{"formula": "InAlB2Sb4", "sg": "P-4m2", "case": "superlattice period 1 + 1", "xc": "PBE+D3(BJ)", "elastic constant C33 [GPa]": 119.1, "elastic constant C44 [GPa]": 43.56, "Poisson's ratio (Hill average)": 0.280, "Vickers hardness (empirical estimate) [GPa]": 5.221, "longitudinal speed of sound in a polycrystal [km/s]": 4.545, "transverse speed of sound in a polycrystal [km/s]": 2.512}
{"formula": "Sn2S2TeSe", "sg": "P3m1", "case": "superlattice period 1 + 1", "xc": "PBE+D3(BJ)", "elastic constant C33 [GPa]": 31.43, "elastic constant C44 [GPa]": 9.39}
{"formula": "Zn2CdMgO4", "sg": "P-4m2", "case": "superlattice period 1 + 1", "xc": "DFT-LDA", "elastic constant C33 [GPa]": 162.3, "elastic constant C44 [GPa]": 46.46, "Poisson's ratio (Hill average)": 0.394, "longitudinal speed of sound in a polycrystal [km/s]": 5.769, "transverse speed of sound in a polycrystal [km/s]": 2.409, "elastic Debye temperature [K]": 350.6}
{"formula": "CdMgO2", "sg": "P-4m2", "xc": "WC", "elastic constant C33 [GPa]": 124.1, "elastic constant C44 [GPa]": 45.56, "highest zone-centre vibration of the computed cell [cm⁻¹]": 501.3, "Poisson's ratio (Hill average)": 0.388, "longitudinal speed of sound in a polycrystal [km/s]": 5.367, "transverse speed of sound in a polycrystal [km/s]": 2.299}
{"formula": "TiZrSe4", "sg": "P-3m1", "xc": "DFT-LDA", "elastic constant C33 [GPa]": 52.38, "elastic constant C44 [GPa]": 16.32, "Poisson's ratio (Hill average)": 0.222}